Calculated properties

Calculations on K2AgAuH6 (I4/mmm) with r²SCAN yield an electron effective mass of 0.35 m0.

With GGA-PBEsol, we obtain for MgSnS2 (P3m1) an electron effective mass of 0.33 m0.

Calculations on AuNaRb3ICl2 (Pm, monoclinic) with r²SCAN (remark: doubtful) yield an electron effective mass of 0.69 m0.

Calculations on ZrTeSe4 (C2/m, monoclinic) with rVV10 yield an electron effective mass of 0.11 m0.

With r²SCAN, we obtain for TlSeS (P21/c, monoclinic) an electron effective mass of 0.69 m0.

With LDA, we obtain for AlAuSe2 (P42/m, tetragonal) an electron effective mass of 0.39 m0.

With optB88-vdW, we obtain for Li2LaRhO4 (P2/m) (remark: doubtful) an electron effective mass of 1.68 m0.

With r²SCAN, we obtain for AlMg2CuTe4 (I-42m, tetragonal) an electron effective mass of 0.18 m0.

Calculations on InPdHfLi (F-43m, cubic) with GGA-PBEsol yield an electron effective mass of 0.85 m0.

Calculations on ScAcAg2Se4 (P2/m, monoclinic) with EV93 yield an electron effective mass of 0.71 m0.

Calculations on Bi2SrBaS5 (Cm, monoclinic) with r2SCAN+D3(BJ)-ATM yield an electron effective mass of 0.41 m0.

With GGA-PBEsol, we obtain for Sr2Ca2Mg2P2BiSb (Cm, monoclinic) an electron effective mass of 0.29 m0.

With r2SCAN+D3(BJ)-ATM, we obtain for NbLaSrBaO6 (Cm, monoclinic) (remark: doubtful) an electron effective mass of 1.09 m0.

Calculations on Sc3Gd3TeO12 (R3, rhombohedral) with HISS yield an electron effective mass of 0.82 m0.

Calculations on Na3Ba3AsSb2 (P-62m) with LDA yield an electron effective mass of 0.20 m0.

Calculations on Rb2InGaS4 (P2/m) with SCAN yield an electron effective mass of 0.29 m0.